Compound, Space group, Case, Functional, Result
tetragonal Ca4SnTe5, "I4/mmm, #139", at 3 GPa, DFT-HSE06, theoretical minimum vertical band gap 0.848 eV
orthorhombic B3N2P, "Fmm2, #42", at 1 GPa, GFN1-xTB (tight binding), theoretical minimum vertical band gap 0.931 eV
rhombohedral In2Ga2Al3P7, "R3m, #160", -, DFT-r2SCAN, theoretical minimum vertical band gap 1.491 eV
monoclinic GaSbSe3, "Cc, #9", -, DFT (LDA), theoretical minimum vertical band gap 0.845 eV
trigonal YGaN2, "P-3m1, #164", -, MN15, theoretical minimum vertical band gap 3.163 eV
hexagonal Mg2ZnBN3, "P63/mmc, #194", "(0001) in-plane biaxial strain of -2.25%, no out-of-plane cell relaxation", DD-PBE0, theoretical minimum vertical band gap 2.557 eV
WMoS3Se, -, "sheet, -1% uniaxial strain in its plane, at right angles to a shortest lattice vector", DFT-HSE06, theoretical minimum vertical band gap 2.191 eV; directional harmonic mean hole mass ⟨1/mh*⟩⁻¹ 0.445 m_0; E_strain 1.302 meV per atom; uniaxial stress (tension positive) -1.446 N/m
HCdOF, Pmn21, -, WC, theoretical minimum vertical band gap 1.886 eV